{"compound": "AB-type Pt-on-Pt(111) thermal ALD (A = Pt(acac)2, B = CH₃CH₂OH)", "system": "doses: 10 Pa for 2 s then 100 Pa for 10 s, with 5 s purges, acac: acetylacetonate", "method": "a mean-field microkinetic model on optB88-vdW//rev-vdW-DF2 (worse than guessing on published processes)", "remark": "this model missed its lab check; the model has no sink for the precursor's carbon, so any that stays limits growth; unlimited, CVD-like growth from an endless supply of gas, with solid C favoured", "net Pt growth per cycle (400 °C) [atoms/nm²]": 1.2}